DFT results

- NH$_2$/NH-terminated a-Si$_3$N$_4$ (4.3 NH$_2$ nm⁻², 4.3 NH nm⁻²), etch step (*N)SiF3 + HF(g) → *NH + SiF4(g) (HF breaking the last Si-N back bond, with a neighbouring group of the surface as the proton's relay; once the site has reacted with 2 HF), four-coordinate Si site, Si-F = 1.57/1.58/1.59 Å and Si-N = 1.68 Å in the initial state, 1.68 Å bond dissociates, 1.16 nm² periodic cell: HSE06-D3(BJ)//r2SCAN+rVV10 (remark: r2SCAN+rVV10 missed its lab check on barriers; a higher saddle may lie on the way; its edge-sharing tetrahedra may be unusually reactive; one patch of a glass that a learned potential made; one site of one small amorphous model; the reference surface relaxed to a lower form; the surface is metastable, as it has a lower form) activation energy from the adsorbed state 0.57 eV, energy of the transition state with respect to the infinitely separated reactants -0.19 eV, activation barrier in the backward direction from an intermediate 0.87 eV, overall activation energy (maximum energy rise from any state to any later state, desorption included) 0.57 eV
- H-covered Ge(111), reaction SiCl2(g) + H* → SiHCl2* (insertion in a surface bond) at a surface Ge atom, 1.25 nm² cell: r2SCAN+rVV10 (remark: not checked against measurements) activation energy from the adsorbed state 0.48 eV, E$_{TS}$ − E(separated reactants) -0.05 eV, activation energy of the reverse reaction 2.06 eV
- Si(100)-(2×1), with one F on each dimer atom, etch step CF3(g) → CF3 (on the site's neighbour Si), with none of the surface's bonds parted (the first reaction of CF3• near the Si-Si back bond of (*Si)2(*SiF)SiF), 1.18 nm² cell: HSE06-D3(BJ)//r2SCAN+rVV10 with a ωB97M-V cluster correction (remark: r2SCAN+rVV10 missed its lab check on barriers; another bond may react more easily; semilocal DFT tends to lower or remove radicals' barriers) activation energy from the adsorbed state 0.48 eV, energy of the transition state with respect to the infinitely separated reactants 0.29 eV, reverse barrier height 0.35 eV, E$_a$,overall (largest value of later-state energy minus earlier-state energy) 0.48 eV
- F-terminated α-quartz SiO$_2$(0001) (9.7 F/nm²), etch step (*O)SiF3 + CF4(g) → *OCF3 + SiF4(g) (CF4 breaking the last Si-O back bond; once the site has reacted with 1 HF), 1.44 nm² surface cell: rev-vdW-DF2//r2SCAN+rVV10 (remark: r2SCAN+rVV10 missed its lab check on barriers) activation energy from the adsorbed state 4.28 eV, energy of the transition state with respect to the infinitely separated reactants 4.13 eV, activation energy of the reverse reaction starting from the adsorbed products 4.24 eV, overall activation energy (maximum energy rise from any state to any later state, desorption included) 4.28 eV
- bare monoclinic WO3(001), reaction H2 → H* + H* (dissociative adsorption), 1.08 nm² cell: rev-vdW-DF2//r2SCAN+rVV10 (remark: r2SCAN+rVV10 missed its lab check on barriers) activation energy from the adsorbed state 1.02 eV, E$_{TS}$ − E(separated reactants) 0.89 eV, activation energy of the reverse reaction -0.01 eV, overall kinetic barrier (largest cumulative energy climb between any state and a later one) 1.02 eV
- silicon-rich hydrogenated amorphous silicon nitride (SiN:H) with 13% H (modelled as Si52N56H16), reaction Si-H + NH3 → Si-NH2 + H2 of one molecule with one Si-H bond, at one 1.48 Å bond picked as typical, with the attacked Si bonded to H at 1.48, N at 1.75, N at 1.77 and Si at 2.41 Å, and the leaving H to 1 Si: r2SCAN on r2SCAN+rVV10 geometries (remark: barely checked against measurements; the glass is a bond-switching model; other bonds change too; probably about 0.2 eV too low, to judge by coupled cluster on molecules; includes the molecule's move from another atom, where it may react more easily) activation energy E$_a$ from the lowest-energy pre-reaction state at the bond 2.06 eV
- clean In0.25Ga0.75N(10-10), reaction Ga(CH3)3(g) → Ga(CH3)2* + CH3* (dissociative adsorption; Ga(CH3)2 goes to the N atom and CH3 to the Ga atom) at two bonded surface atoms (bare Ga and bare N), 1.39 nm² cell: rev-vdW-DF2//r2SCAN+rVV10 (remark: r2SCAN+rVV10 missed its lab check on barriers; a barrierless path may exist; one random arrangement of the alloy; the saddle may be that of another motion) activation energy from the adsorbed state 0.07 eV, E$_{TS}$ − E(separated reactants) -1.44 eV, activation energy of the reverse reaction 0.82 eV
- hydroxylated monoclinic HfO2(-111), with 2.3 terminal OH and 2.3 bridging OH per nm², reaction O-H* + SiBr4 → O-SiBr3* + HBr (first ligand exchange), 1.31 nm² cell: HSE06-D3(BJ)//r2SCAN+rVV10 (remark: r2SCAN+rVV10 missed its lab check on barriers; a higher saddle may lie on the way; a lower path may exist) activation energy from the adsorbed state 1.53 eV, barrier height measured from the separated reactants -0.52 eV, reverse barrier height measured from the adsorbed product state 0.61 eV, overall activation energy (maximum energy increase from any state to any later state, including desorption) 1.53 eV
- (100)-oriented Si$_{0.5}$Ge$_{0.5}$ with every surface dimer passivated as Si–OH and Ge–H, on alternate sides of the dimer row, etch step (*Ge)2(*GeH)Si(OH) + H2O(g) + H2O(g) → (*Ge)2Si(OH)2 + *GeH2 + H2O(g) (H2O breaking the Si-Ge dimer bond, with a second H2O as the proton's relay), Si site with initial bond lengths Si-O 1.66 Å and Si-Ge 2.39, 2.39, 2.46 Å, breaking the 2.46 Å bond, 1.22 nm² cell: r2SCAN+rVV10 (remark: this method missed its lab check on barriers; a higher saddle may lie on the way; one random arrangement of the alloy) activation energy from the adsorbed state 1.07 eV, energy of the transition state with respect to the infinitely separated reactants -0.28 eV, activation energy of the reverse reaction starting from the adsorbed products 1.07 eV
- otherwise clean InAs(110), reaction C2H5* + H* → C2H6(g) (recombinative desorption) at two bonded surface atoms (In-C2H5 and As-H), 1.57 nm² cell: HSE06-D3(BJ)//r2SCAN+rVV10 (remark: r2SCAN+rVV10 missed its lab check on barriers) activation barrier 1.51 eV, reverse reaction barrier relative to the adsorbed product state 2.25 eV
- InN(0001) with co-adsorbed H on surrounding sites, reaction NH2* + H* → NH3(g) (recombinative desorption) at two neighbouring top atoms (In-NH2 and In-H), three out of four top-layer atoms carry H, 1.30 nm² simulation cell: HSE06-D3(BJ)//r2SCAN+rVV10 (remark: r2SCAN+rVV10 missed its lab check on barriers; the surface rearranged as it relaxed) activation barrier 1.38 eV
- pristine InP(110), reaction SiH4(g) → SiH3* + H* (dissociative adsorption; SiH3 goes to the P atom and H to the In atom) at two top atoms that face each other across a trough (bare In and bare P), 1.47 nm² supercell: RPBE//r2SCAN+rVV10 (remark: r2SCAN+rVV10 missed its lab check on barriers) activation energy from the adsorbed state 0.70 eV, barrier height measured from the separated reactants 0.80 eV, activation barrier for the reverse reaction 0.55 eV, overall kinetic barrier (largest E$_{later}$ − E$_{earlier}$ over all pairs of states) 0.80 eV
- ZnF$_2$(110) surface, ligand transfer F* + HCOOH → HCOO* + HF, which hands HCOO to a top Zn atom (originally bonded to 5 F), 1.65 nm² surface cell: r2SCAN+rVV10 (remark: this method missed its lab check on barriers) activation energy from the adsorbed state 0.83 eV, E$_{TS}$ − E$_{separated}$ reactants -0.61 eV, activation energy of the reverse reaction, measured from the adsorbed products 0.31 eV
- strained Ge$_{0.875}$Sn$_{0.125}$(001)-(2×1):H, lattice-matched in plane to Ge (−1.9%), with the reaction site excluded from the H coverage, reaction Si2H6(g) → SiH3* + SiH3* (dissociative adsorption) at the two atoms of one dimer (bare Ge and bare Ge), 2.56 nm² surface cell: rev-vdW-DF2//r2SCAN+rVV10 (remark: r2SCAN+rVV10 missed its lab check on barriers; one random arrangement of the alloy) activation energy from the adsorbed state 0.43 eV, E$_{TS}$ − E(separated reactants) 0.05 eV, activation energy of the reverse reaction 1.66 eV, overall kinetic barrier (largest cumulative energy climb between any state and a later one) 0.43 eV
- α-AlF3(01-12) with one added AlF3 unit, ligand transfer F* + B(CH3)3 → CH3* + BF(CH3)2, which hands CH3 to the added Al atom (originally bonded to 5 F), 1.92 nm² cell: HSE06-D3(BJ)//r2SCAN+rVV10 (remark: r2SCAN+rVV10 missed its lab check on barriers; a higher saddle may lie on the way; the saddle covers only a later part of the step) activation energy from the adsorbed state 1.27 eV, E$_{TS}$ − E$_{separated}$ reactants 0.65 eV, overall energy barrier, desorption included (largest energy rise from any state to any later state) 1.27 eV
- adsorbate-free Al(111), reaction Co(C5H5)(CO)* → Co(C5H5)* + CO* (further dissociation; following CoCp(CO)2 → Co(C5H5)(CO)* + CO*; the grafted Co is bonded to three Al of the surface), 1.10 nm² surface cell: rev-vdW-DF2//r2SCAN+rVV10 (remark: not checked against measurements) activation barrier 0.53 eV, activation energy of the reverse reaction 0.15 eV